First-principles data

formula, symmetry, case, theory, result
Cu2 Pd3 W1, "P4/mmm, no. 123", -, r2SCAN, electronic density of states near the Fermi level (within about 0.2 eV) 0.538 states/eV per atom
La1 O6 Sc3, "R3, no. 146", "Sr_La, substitution level 1/4", r2SCAN, lattice parameter a 5.535 angstrom; unit cell dimension c 14.38 angstrom; average bond length at the dopant site (3 nearest neighbors) 2.402 angstrom; ΔV_atom/V_atom 0.107 %